DFT results

Calculations on Ca2Ag3AuGe2S4Se4 (P2) with DFT (r2SCAN) (remark: doubtful: the cell and its end members may not have kept one structure) yield a ΔH_mix relative to CaAu₂GeS₂Se₂ (C2) and CaAg₂GeS₂Se₂ (C2) of 6.647 meV per atom.